Calculated properties

NiCuSe2S2 (P2/m)
functional: PET-OMat-S (machine-learned potential)
remark: without LO-TO splitting
top zone-centre optical mode: 393 cm-1

ordered Mg$_{0.5}$Zn$_{0.5}$Se (P3m1, No. 156)
functional: PET-OMAD-S (machine-learned potential)
remark: without LO-TO splitting
top zone-centre optical mode: 288 cm-1

ordered RuP$_{0.5}$As$_{0.5}$ (Pmc2$_{1}$, No. 26)
functional: SevenNet-l3i5 (machine-learned potential)
remark: without LO-TO splitting
top zone-centre optical mode: 456 cm-1

ScTaS6 (Pm)
functional: SevenNet-l3i5+D3(BJ) (machine-learned potential)
remark: without LO-TO splitting
top zone-centre optical mode: 538 cm-1